Simulation summary

We ran GGA-PBEsol on an In interstitial in c-BN (at the energy minimum of the migration path) (remark: not checked against measurements) and found that its relaxation volume (charge +1, Fermi level at the valence band top) is 26.3 Å³ and its relaxation volume (charge +1, Fermi level at the conduction band bottom) is 26.7 Å³.
We ran HSE06 on r2SCAN geometries on Al substituting for Ge at an undissociated screw dislocation in cubic Ge in Fd-3m (Burgers vector 1/2⟨110⟩, line along ⟨110⟩, core structure: glide set, reconstructed with a double period, one defect per 16.1 Å of line) (remark: the same calculation in r2SCAN missed its lab check in Si; an electronic state is unsure) and found that its binding energy to the dislocation (positive if they attract, Fermi level 0.17 eV above the valence band) is 0.22 eV and its binding energy to the dislocation (positive if they attract, Fermi level 0.42 eV above the valence band) is 0.22 eV.
When the O atom (of those within 4 Å) whose 1s level changes most at interstitial H (charge -1) in amorphous Ga-Zn mixed oxide with a molar Ga-to-Zn ratio of 5:1 is calculated with LAK ΔSCF on r2SCAN geometries (remark: not checked against measurements; a learned potential made the glass; without the cell's charged background, about 0.2 eV higher per unit of positive charge; some sites include a lasting rearrangement of the glass; most sites probably have a lower form), the core-level O 1s binding-energy shift (relative to its element's mean in the defect-free film, mean over 32 sites) is -0.49 eV, the core-level O 1s binding-energy shift (relative to its element's mean in the defect-free film, lowest of 32 sites) is -1.40 eV, the core-level O 1s binding-energy shift (relative to its element's mean in the defect-free film, highest of 32 sites) is 0.81 eV, the core-level O 1s binding-energy shift (relative to its element's mean in the defect-free film, mean over the 8 sites where it's bonded to 2 Ga and 1 Zn) is -0.75 eV, the core-level O 1s binding-energy shift (relative to its element's mean in the defect-free film, mean over the 18 sites where it's bonded to 3 Ga) is -0.35 eV and the core-level O 1s binding-energy shift (relative to its element's mean in the defect-free film, mean over the 4 sites where it's bonded to 3 Ga and 1 Zn) is -0.28 eV.
When a bilayer of MoSiGeN4 (N-Ge-N-Mo-N-Si-N from the bottom) on MoSi2N4 in AbBcBbA CaAbAaC stacking (anion positions in capital letters, lowest plane first, strained to remove the lattice mismatch) is calculated with HSE06-D3(BJ) on r2SCAN+rVV10 geometries (remark: not checked against measurements), the electrostatic potential step (vacuum above minus below) is 503.6 mV.
When Sn substituted for Al at the (211) twin boundary of the θ phase CuAl2 (2.71 solute atoms/nm²) is calculated with r²SCAN (remark: may include another fault beside the boundary), the shortest Sn-Cu distance is 2.60 Å, the shortest Sn-Al distance is 2.79 Å and the expansion normal to the boundary, relative to the clean one is 0.14 Å.
When brittle cleavage along a (0001) sheet of Cr solutes occupying Ru lattice sites in hexagonal Ru in P63/mmc (chromium sheet concentration 3.95/nm², equivalent to 1 in every 4 primitive planar cells, neutral supercell, split at an interlayer distance of 2.13 Å) is calculated with r²SCAN (remark: this method missed its lab check; r2SCAN probably overstates the clean faces' magnetism), the change in the relaxed work of separation per Cr atom (its segregation energy from the crystal to the new surface, negative if it embrittles) is -0.23 eV and the relative change in the relaxed work of separation (from the pure crystal's) is -2.5 %.
When an S vacancy (charge -1; spin moment 1 μB; 1.5 Å into the monolayer WS2 from the interface; nearest its centre are W at 2.3 Å, W at 2.4 Å and W at 2.5 Å) in a stack of monolayer WS2 capped with amorphous HfO2 is calculated with PBEsol on HSE06+D3(BJ) geometries (remark: atoms' shifts narrowly missed their lab check; one small model of the interface), the initial-state S 2p binding-energy shift caused by the defect (one atom 3.2 Å from the defect's centre, the higher in value of 2 sorts there) is -0.35 eV, the initial-state O 1s binding-energy shift caused by the defect (one atom 3.3 Å from the defect's centre) is -0.09 eV, the initial-state O 1s binding-energy shift caused by the defect (one atom 3.7 Å from the defect's centre) is -0.08 eV, the initial-state W 4f binding-energy shift caused by the defect (one atom 3.9 Å from the defect's centre) is -0.30 eV, the initial-state W 4f binding-energy shift caused by the defect (mean over 2 atoms 4.0 Å from the defect's centre) is -0.29 eV and the initial-state Hf 4f binding-energy shift caused by the defect (one atom 4.0 Å from the defect's centre) is -0.07 eV.
We ran ωB97M-V//ωB97X-D3(BJ) on the ligand-exchange pathway from MoOCl4 + Ga(CH3)3 to MoO(CH3)Cl3 + Ga(CH3)2Cl in the gas phase (remark: not checked against measurements) and found that its reaction enthalpy at 298 K is -71.2 kJ/mol, its Gibbs energy of reaction at 100 °C and 1 bar is -75.3 kJ/mol, its Gibbs energy of reaction at 200 °C and 1 bar is -76.7 kJ/mol, its Gibbs energy of reaction at 300 °C and 1 bar is -78.2 kJ/mol and its Gibbs energy of reaction at 400 °C and 1 bar is -79.8 kJ/mol.
We ran RPBE//rev-vdW-DF2 on the reaction Ni(Me-amd)2* → Ni(CH3NC(CH3)NCH2)(Me-amd)* + H* on Al/Ni-terminated NiAl(110) precovered with 7.3 CH3 per nm² (1.64 nm² cell, Me-amd: N,N'-dimethylacetamidinate) (remark: the barrier may be far too high, as the path may not begin at the reactant's lowest pose; the surface itself rearranges; the layer rearranges into a higher form than its reference, and a lower one may exist; the clean surface was searched harder than the layer; it binds differently on the clean surface) and found that its energy of the transition state less that on the clean surface, both relative to the gas is 3.90 eV.
When gas-phase CH3OH activation by Rh(CH2CHCH2)(CO)2 through oxidative addition to yield RhH(CH2CHCH2)(CH3O)(CO)2 is calculated with PW6B95-D3(BJ)//ωB97X-D3(BJ) (remark: the same calculation in ωB97M-V missed its lab check on activation energies), the activation enthalpy at 298 K (from separated reactants, singlet path) is 173.7 kJ/mol.
We ran GGA-PBEsol on an As interstitial in hexagonal GaN (charge state +3) and found that its distance from As to N (the nearest N) is 1.81 Å, its distance from As to N (the 2nd nearest N) is 2.09 Å, its distance from As to N (the 3rd nearest N) is 2.27 Å, its distance from As to N (the 4th nearest N) is 2.40 Å, its distance from As to Ga (the 2 nearest Ga) is 2.49 Å and its distance from As to Ga (the 3rd nearest Ga) is 2.55 Å.
We ran r²SCAN on an O atom (bonded to 1 In and 2 Ga; 2.85 Å from the defect) at an O vacancy with one H 2.5 Å away (charge -1; as H on metal; the missing O was bonded to 2 Ga and 1 Zn; the metals nearest to the vacant site are Ga at 1.4 Å, Zn at 1.6 Å, Ga at 2.9 Å, Ga at 3.4 Å and Zn at 3.4 Å) in amorphous mixed oxide of indium, gallium and zinc in the atomic proportions 2:3:1 (remark: not checked against measurements; a learned potential made the glass; metals trap two of the electrons, and in HSE06 such forms are almost never as stable as charge +1; without the cell's charged background, about 0.2 eV higher per unit of positive charge; with the core hole its sign may differ) and found that its initial-state O 1s binding-energy shift (relative to its element's mean in the defect-free film) is 0.08 eV and its initial-state O 1s binding-energy shift (relative to the same atom without the defect) is -0.44 eV.
We ran RPBE on an isolated Hf adatom at the B-type step (triangular microfacet) on Ag(111) (remark: the same calculation in r2SCAN+rVV10 missed its lab check on metal adatoms; the adatom is metastable, as it's lower once it enters or rearranges the surface) and found that its adsorption energy at the step's foot, from the free atom (negative if bound) is -3.525 eV.
We ran HSE06 ΔSCF on r2SCAN+rVV10 geometries on a surface Hf atom (bonded to 6 O, and to Cl of the adsorbate; 1.1 Å below the adsorbate-free surface's top heavy atom) beside reacted HCl (split into Cl (on Hf) and H (on O)) on hydroxyl-covered monoclinic HfO2(001) with a bridging OH density of 7.6 × 10¹⁴ cm⁻² (areal coverage of 0.95 per square nanometer) (remark: its lab check passed, but had no case like this; other products may be lower; less sure for a transition metal in a compound) and found that its core-level Hf 4f7/2 binding-energy shift (relative to the substrate's own line) is 0.45 eV.
We ran r²SCAN on a pair made of La on the Zr site and F on the O site in HfO4Zr in Pc (polar orthorhombic phase, Hf and Zr in alternate (001) planes, charge 0, on the O site with 2 Zr at 2.04 to 2.16 Å and 1 Hf at 2.13 Å, atom: F with 1 Hf at 2.11 Å, 1 Zr at 2.21 Å, 1 La at 2.27 Å and 4 O at 2.33 to 2.70 Å, part of the defect) and found that its Bader charge of F (ground state) is -0.80 e.
We ran PBEsol on r2SCAN geometries on vacancy-mediated migration of Be in hexagonal NTa in P-62m (substituting for Ta, as a complex with a vacant Ta site) (remark: not checked against measurements; activation energies built on it missed their lab check) and found that its migration barrier (along [001]) is 4.26 eV, its upper bound on the migration barrier (in all three dimensions) is 4.69 eV and its top of the highest hop in which the guest moves (above the lowest guest-vacancy pair) is 2.05 eV.
We ran PBEsol on HSE06 geometries on a pair made of an O-site vacancy and Ti on the Zr site in monoclinic O2Zr (charge +1, spin 1/2, on the O site with 3 Zr at a mean 2.09 Å, about C1 symmetry, nucleus: O with 1 Ti at 2.02 Å and 3 Zr at 2.15 to 2.27 Å, 2.02 Å from the atom with the most spin) and found that its isotropic ¹⁷O hyperfine coupling a is -0.56 MHz, its axial ¹⁷O hyperfine coupling b (A∥ = a + 2b) is -3.00 MHz, its quadrupole coupling eQVzz/h of ¹⁷O is -0.90 MHz and its net spin on the atom (in its Voronoi cell) is 0.016 electrons.
We ran r2SCAN molecular dynamics on the N recoil in N2OSi2 (sinoite structure, axes c < b < a, PKA bonded to 3 Si, 200-atom supercell, 0 K, recoil about 3° off [001] and 63° from the nearest bond direction, impact parameter 0.2 Å to the N atom 4.8 Å ahead) and found that its greatest kinetic energy of any other atom (after a recoil of 11.9 eV) is 0.7 eV, its greatest kinetic energy of any other atom (after a recoil of 14.3 eV) is 1.1 eV, its greatest kinetic energy of any other atom (after a recoil of 17.2 eV) is 1.4 eV, its greatest kinetic energy of any other atom (after a recoil of 20.6 eV) is 2.7 eV, its greatest kinetic energy of any other atom (after a recoil of 24.8 eV) is 4.9 eV and its greatest kinetic energy of any other atom (after a recoil of 29.7 eV) is 7.9 eV.
We ran r2SCAN+rVV10 on Sb/Pt(111) (single adatom) (remark: this method missed its lab check on barriers; the program warned about an electronic state) and found that its hopping diffusion barrier in the easiest direction is 0.289 eV.
We ran GGA-PBEsol on the band of the symmetric C-H stretch of CH3 bonded to C (3 modes per cell) at the reacting site before the step O-H* + O-SiH2(NHtBu)* → (O)2SiH2* + tBuNH2 (earlier: SiH2(NHtBu)2 binds at O-H and loses NHtBu as tBuNH2) on amorphous InGaZnO4 surface with 6.9 OH groups per nm² (in-plane cell area of 1.2 nm²) (remark: one small patch, and a learned potential made the glass) and found that its mean length of the stretching bonds is 1.105 Å.
We ran r2SCAN on r2SCAN+rVV10 geometries on the reaction Zn-O + H2 → Zn-H + H-O of one molecule with one Zn-O bond in amorphous Zn2SiO4 (at one 3.36 Å bond picked for a low transition state, with the attacked Zn bonded to 3 O, and the leaving O to 1 Si and 2 Zn at angles of 65°, 113° and 139° to the bond) (remark: the same calculation in r2SCAN+rVV10 missed its lab check on reaction energies; a learned potential made the glass; other bonds change too; the search is unsure in glasses with a metal; reducing the cations instead may be far more favourable; the attacked bond doesn't fully break; counted from a lower form of the glass) and found that its reaction energy (from the free gas and the empty glass, negative if favourable) is -0.45 eV.
When an O atom (bonded to 3 In and 1 Ga; 3.68 Å from the defect) at an O vacancy holding one H (charge -1; as H on metal; the missing O was bonded to 2 In and 2 Zn; nearest metals Zn at 1.7 Å, In at 1.9 Å, Zn at 2.2 Å, In at 2.4 Å and Zn at 3.3 Å) in amorphous mixed oxide of indium, gallium and zinc in the atomic proportions 3:1:1 is calculated with LAK on r2SCAN geometries (remark: such values missed their lab check; a learned potential made the glass; it may ionize in a larger cell; metals trap two of the electrons, and in HSE06 such forms are almost never as stable as charge +1), the quadrupole coupling C_Q of ¹⁷O is -3.45 MHz.
We ran GGA-PBEsol on the band of the skeletal bend at Ti bonded to three N and three O (mixed with the motion of the slab's own bonds; 4 modes per cell) on O-capped TiN(111), 1 ML O at next-layer N sites, H on one O in three (in-plane cell area of 0.9 nm²) (remark: not checked against measurements; an idealized termination; less sure, as it couples to atoms that were held) and found that its infrared intensity (per cell, field normal to the surface) is 0.0 km/mol.
When cubic AsIn in F-43m (pulled along [100] under a steady isostatic pressure of 8 GPa, otherwise free to deform, stress and strain zeroed after pressurization) is calculated with GGA-PBEsol (remark: past the first instability in r2SCAN), the true tensile stress (at 30% tensile strain) is 13.1 GPa.
When a Ga atom (bonded to 4 O; 3.54 Å from the defect) at an O vacancy (charge 0; the missing O was bonded to 1 Ga and 2 Zn; nearest metals Ga at 1.4 Å, Zn at 1.5 Å, Zn at 2.1 Å, Zn at 3.1 Å and In at 3.5 Å) in amorphous In-Ga-Zn oxide (In:Ga:Zn = 2:1:3) is calculated with r²SCAN (remark: not checked against measurements; a learned potential made the glass; with the core hole its sign may differ), the initial-state Ga 1s binding-energy shift (relative to its element's mean in the defect-free film) is 0.03 eV and the initial-state Ga 1s binding-energy shift (relative to the same atom without the defect) is 0.20 eV.
When wurtzite AlN with Ca on 8.33% of the cation sites and Zr on 8.33% of the cation sites ((0001) film at -1% biaxial strain, one quasi-random Al40Ca4Zr4N48 cell, lowest unconstrained path found for polarization reversal in 48 formula units) is calculated with LDA (remark: not checked against measurements), the switching barrier is 74.6 meV per formula unit.
When the removal of one surface atom as SiH3(g) on H/4H-SiC(11-20) at 22.4 H per nm², starting from the bare surface (surface area of 1.07 nm² per cell) is calculated with RPBE//r2SCAN+rVV10 (remark: not checked against measurements; a rebuilt layer, which a real surface needn't reach; an upper bound), the removal energy (at the easiest site found, with any ligands taken from the surface) is 2.72 eV.
When vacancy-mediated migration of Ag in hexagonal AlNTi2 in P63/mmc (substituting for Al, as a complex with a vacant Al site) is calculated with optB86b-vdW on r2SCAN geometries (remark: the same calculation in r2SCAN missed its lab check), the activation energy of diffusion at a fixed vacancy concentration is 0.76 eV.
We ran r²SCAN on an In atom (bonded to 6 O; 2.64 Å from the defect) at interstitial H (charge -1; as a hydroxyl; nearest metals In at 2.5 Å, In at 2.6 Å, In at 2.6 Å, In at 2.7 Å and In at 3.0 Å) in In2O3 in the amorphous phase (remark: such values missed their lab check, which had only other elements; a learned potential made the glass; it may ionize in a larger cell; metals trap two of the electrons, and in HSE06 such forms are almost never as stable as charge +1; includes a lasting rearrangement of the glass) and found that its quadrupole coupling C_Q of ¹¹⁵In is 205 MHz and its field-gradient asymmetry η is 0.64.
When the elementary step CH3CH(CH3)NCHCH* + * → CH3CH(CH3)N* + C2H2* on Al-terminated Ni2Al3(10-11) is calculated with rev-vdW-DF2 (remark: not checked against measurements), the reaction energy (each species adsorbed separately) is -0.52 eV.
When the tetragonal polymorph of ZrO2 (P42/nmc) with 6.25% of its cation sites taken by Ge and 6.25% by Sn (unstressed, disorder represented by a single Zr28Ge2Sn2O64 quasirandom cell) is calculated with HSE (remark: not checked against measurements; the tetragonal cell is distorted, and is tetragonal only on average), the shortest edge of the pseudocubic cell is 5.068 Å, the middle edge of the pseudocubic cell is 5.075 Å and the longest edge of the pseudocubic cell is 5.270 Å.
When inward diffusion of H at the ferromagnetic Ni(100) surface (1.8 H atoms/nm², from its most stable site on the surface to that up to 2.15 Å deep, no tunneling) is calculated with rev-vdW-DF2 + harmonic transition-state theory (remark: this method missed its lab check), the log10 of the rate constant in s⁻¹ (200 °C) is 1.1, the log10 of the rate constant in s⁻¹ (300 °C) is 3.1 and the log10 of the rate constant in s⁻¹ (400 °C) is 4.6.